Simulation summary

crystal  symmetry  system  theory  remark  result
ZrHfO4  #7  complex of F incorporated on the O sublattice and C incorporated on the O sublattice, polar orthorhombic phase, Hf and Zr in alternate (001) planes, charge -2, spin 1/2, on the O site with 1 Hf and 2 Zr at a mean 2.11 Å and the O site with 2 Hf and 2 Zr at a mean 2.19 Å, about C1 symmetry, nucleus: Zr with 7 O at 2.08 to 2.22 Å, 3.31 Å from the atom with the most spin  PBEsol on HSE06 geometries  not checked against measurements  CQ(⁹¹Zr) 15.6 MHz
baddeleyite (ZrO2)  -  complex of an O interstitial and Nb incorporated on the Zr sublattice, charge 0, spin 1/2, about C1 symmetry, nucleus: Zr with 8 O at 2.07 to 2.36 Å, 2.12 Å from the atom with the most spin  DD-PBE0 on HSE06 geometries  this charge is never the stable one  CQ(⁹¹Zr) 26.3 MHz; atomic spin population (Voronoi partitioning) -0.017 electrons